Task: estimate the r2SCAN meta-GGA result for an O atom (bonded to 1 In, 2 Ga and 1 Zn at 1.89 to 2.14 Å) in amorphous indium gallium zinc oxide with an atomic ratio of In:Ga:Zn = 3:2:1 (defect-free, melt-quenched sample 5) (remark: such values missed their lab check; a learned potential made the glass).
Answer: C_Q(¹⁷O) 2.83 MHz and EFG tensor asymmetry 0.58

Q: What does HSE06 on r²SCAN geometries give for an O atom (bonded to 1 Ga and 2 Zn; 3.67 Å from the defect) at interstitial H (charge +1; as a hydroxyl; nearest metals Ga at 2.3 Å, Zn at 2.3 Å, Zn at 2.7 Å, Ga at 2.8 Å and In at 3.0 Å) in low-density amorphous InGaZnO₄ (5.53 g/cm³) (remark: such values missed their lab check; a learned potential made the glass)?
A: The C_Q(¹⁷O) is 6.06 MHz.

Q: What does HSE06 on r²SCAN geometries give for an O atom (bonded to 2 Ga and 1 Zn; 2.89 Å from the defect) at an O vacancy (charge 0; the missing O was bonded to 1 Ga and 3 Zn; nearest metals Zn at 1.6 Å, Ga at 1.6 Å, Zn at 1.8 Å, Ga at 3.0 Å and Zn at 3.0 Å) in amorphous gallium zinc oxide with an atomic Ga:Zn ratio of 1:1 (remark: such values missed their lab check; a learned potential made the glass)?
A: The C_Q(¹⁷O) is 5.26 MHz.

Q: What does r2SCAN meta-GGA give for an O atom (bonded to 3 In; 3.68 Å from the defect) at interstitial H (charge -1; as H on metal; nearest metals In at 1.9 Å, In at 1.9 Å, In at 2.3 Å, In at 3.0 Å and Zn at 3.6 Å) in amorphous indium zinc oxide with an atomic In:Zn ratio of 5:1 (remark: such values missed their lab check; a learned potential made the glass; usually not the lowest form at this charge)?
A: The C_Q(¹⁷O) is 6.06 MHz and the EFG tensor asymmetry is 0.24.

Task: estimate the HSE06 on r²SCAN geometries result for an O atom (bonded to 1 In and 2 Ga; to 2 In and 2 Ga without the defect; 3.35 Å from the defect) at an O vacancy (charge +2; the missing O was bonded to 1 In and 2 Ga; nearest metals Ga at 2.1 Å, Ga at 2.3 Å, In at 3.2 Å, In at 3.4 Å and Ga at 3.5 Å) in amorphous indium gallium zinc oxide with an atomic ratio of In:Ga:Zn = 1:2:1 (remark: such values missed their lab check; a learned potential made the glass; the structure isn't a minimum in HSE06; includes a lasting rearrangement of the glass).
Answer: C_Q(¹⁷O) 5.06 MHz

Q: What does LAK on r²SCAN geometries give for an O atom (bonded to 2 Ga and 2 Zn; 3.41 Å from the defect) at interstitial H (charge -1; as a hydroxyl; nearest metals Ga at 2.4 Å, Ga at 2.6 Å, Zn at 2.6 Å, Ga at 2.7 Å and Zn at 2.9 Å) in amorphous Ga-Zn oxide (Ga:Zn = 5:1) (remark: such values missed their lab check; a learned potential made the glass; metals trap two of the electrons; includes a lasting rearrangement of the glass)?
A: The C_Q(¹⁷O) is -0.99 MHz.

Task: estimate the LAK on r²SCAN geometries result for an O atom (bonded to 3 In and 1 Ga; 2.94 Å from the defect) at an O vacancy holding one H (charge +1; as H on metal; the missing O was bonded to 4 In; nearest metals In at 2.1 Å, In at 2.1 Å, In at 2.4 Å, In at 2.5 Å and Ga at 3.4 Å) in amorphous indium gallium oxide with an atomic In:Ga ratio of 2:1 (remark: such values missed their lab check; a learned potential made the glass).
Answer: C_Q(¹⁷O) 3.11 MHz

Q: What does HSE06 on r²SCAN geometries give for an O atom (bonded to 2 In and 1 Zn; 2.85 Å from the defect) at interstitial H (charge +1; as a hydroxyl; nearest metals Zn at 2.3 Å, In at 2.6 Å, In at 2.7 Å, In at 2.7 Å and In at 2.8 Å) in amorphous indium zinc oxide with an atomic In:Zn ratio of 2:1 (remark: such values missed their lab check; a learned potential made the glass; the structure isn't a minimum in HSE06)?
A: The C_Q(¹⁷O) is 4.95 MHz.